Calculated properties

ZrS<sub>3</sub> (zirconium trisulfide) (P2<sub>1</sub>/m, No. 11) by PBE+D3(BJ) → Voigt–Reuss–Hill shear modulus 25.85 GPa, Hill-averaged Young's modulus 64.70 GPa, ν<sub>VRH</sub> 0.251
MgCd2PAs (P3m1) by PET-MAD-S 1.6 (machine-learned potential) → Voigt–Reuss–Hill shear modulus 17.09 GPa, Hill-averaged Young's modulus 46.93 GPa, elastic stiffness constant C<sub>11</sub> 97.30 GPa, elastic stiffness constant C<sub>12</sub> 60.33 GPa, elastic stiffness constant C<sub>13</sub> 34.88 GPa, elastic stiffness constant C<sub>33</sub> 101.6 GPa
Ba<sub>2</sub>Cu<sub>3</sub>As<sub>2</sub>O<sub>2</sub> (I4/mmm, No. 139) by PET-OMat-S (machine-learned potential) → Voigt–Reuss–Hill shear modulus 37.98 GPa, Hill-averaged Young's modulus 95.02 GPa, elastic stiffness constant C<sub>11</sub> 126.5 GPa, elastic stiffness constant C<sub>12</sub> 40.10 GPa, elastic stiffness constant C<sub>13</sub> 45.56 GPa, elastic stiffness constant C<sub>33</sub> 73.55 GPa
AuCu3-type MgPd<sub>3</sub> by MACE-MPA-0 (machine-learned potential) → Voigt–Reuss–Hill shear modulus 34.77 GPa, Hill-averaged Young's modulus 94.11 GPa, elastic stiffness constant C<sub>11</sub> 127.5 GPa, elastic stiffness constant C<sub>12</sub> 96.74 GPa, elastic stiffness constant C<sub>44</sub> 59.52 GPa, ν<sub>VRH</sub> 0.353